r2SCAN + SOC gives tetragonal barium strontium tin oxide (Ba4SrSn5O15) (space group No. 123) a undoped Seebeck coefficient (c, 900 K) of -845 μV/K. r2SCAN+rVV10 gives Au-197 Mossbauer data on orthorhombic Rb4AuOI (space group No. 63) a quadrupole splitting (Au) of -0.12 mm/s, a field gradient Vzz (Au) of -1.05 ×10²¹ V/m² and a field gradient's asymmetry (Au) of 0.87. DD-RSH-CAM predicts that V_O in tetragonal Ba2MgSi2O7 (space group No. 113) (4e site (0.36, 0.86, 0.75)) (remark: further charges may be stable) has a transition level above valence band (+1/0) of 4.81 eV and a transition level below conduction band (+1/0) of 3.73 eV. r2SCAN + SOC predicts that tetragonal Ti-Fe-Rh compound Ti2FeRh9 (space group No. 123) has an orbital moments (spins along c, Fe) of 0.054 μB and an orbital moments (spins along a, Fe) of 0.054 μB. r2SCAN gives Rb2KNp2O7 (space group P21) a nearest neighbours (Np–O) of 1.92 Å, a nearest neighbours (Rb–O) of 2.87 Å and a nearest neighbours (K–O) of 2.98 Å. r2SCAN predicts that orthorhombic Zr-Rh-Pd-Au compound ZrRhPdAu (space group No. 47) has a quadrupole coupling size (Au) of 121 MHz and a highest NQR line (Au) of 69.4 MHz. r2SCAN with HSE06 band edges predicts that Ta_i in orthorhombic Si2(CN2)N2 (space group No. 41) (remark: further charges may be stable) has a transition level above valence band (+4/+3) of 0.05 eV. r2SCAN with HSE06 band edges gives Re on Ta's site in B-Ta2O5 (space group C2/c) a zero phonon line (hole capture at charge +1) of 2.58 eV, a relaxation energy (hole capture at charge +1) of 0.89 eV, a mean phonon energy (hole capture at charge +1) of 79 meV, a lower bound on the Huang Rhys factor (hole capture at charge +1) of 11.2, a classical barrier to nonradiative capture (hole capture at charge +1) of 0.79 eV and an emission peak if radiative (hole capture at charge +1) of 1.68 eV. r2SCAN gives TaNiAu (space group Imm2) a field gradient Vzz (Au) of 6.23 ×10²¹ V/m², a field gradient's asymmetry (Au) of 0.49, a quadrupole coupling size (Au) of 82.4 MHz and a highest NQR line (Au) of 42.8 MHz. r2SCAN+rVV10 with HSE06 band edges predicts that Cr on As's site in As2SO6 (space group P21212) has a transition level above valence band (+2/+1) of 0.35 eV. r2SCAN gives orthorhombic Ni-Pd-Pt compound Ni2PdPt (space group No. 65) a quadrupole coupling size (Pd) of 14.7 MHz, a highest NQR line (Pd) of 4.01 MHz, a field gradient Vzz (Pt) of 4.85 ×10²¹ V/m² and a field gradient's asymmetry (Pt) of 0.19. r2SCAN with HSE06 band edges gives Eu_Ga in gallium nitride (GaN) a transition level above valence band (0/-1) of 2.63 eV and a transition level below conduction band (0/-1) of 0.56 eV. r2SCAN gives tetragonal Ce-Ga compound CeGa6 (space group No. 125) a mean Bader charge (Ce) of 1.35 e and a mean Bader charge (Ga) of -0.22 e. r2SCAN + SOC predicts that electrons in grumiplucite (Bi2HgS4) (space group C2/m) (remark: The undoped crystal's own electrons and holes change the coefficient by 10 μV/K or more up to 10¹⁸ per cm³ at 900 K, and the second set's often at heavier doping and lower temperature too. Those values hang on the gap, and on giving electrons and holes the same relaxation time. r2SCAN usually makes a gap too narrow. HSE06 gives these bands a gap of 1.35 eV) has a Seebeck coefficient at 300 K (doping 1e+21 per cm³) of -1 μV/K. r2SCAN + SOC gives Cs2VF4 (space group I4/mmm) a magnetic anisotropy constant of 0.019 MJ/m³ and a magnetic anisotropy energy of 0.016 meV per magnetic atom. r2SCAN+rVV10 gives the TiC(100)/In2O3(100) interface an interface dipole of -0.83 eV.